Crystal; Space group; Case; Method; Remark; Surface energy [J m⁻²]
Pd₂Se₃ (0001); R-3c; film thickness 5.5 Å; LDA; doubtful: it includes the strain energy of another functional's geometry; 0.73
SrGeN2; P21/c; (001) surface, 13.1 Å film; r2SCAN; -; 1.28